Calculated properties

| compound | space group | theory | mean atomic volume [A^3/atom] |
|---|---|---|---|
| tetragonal BaCuPS₄ | I4̄ | PBEsol+D3(BJ) | 24.0 |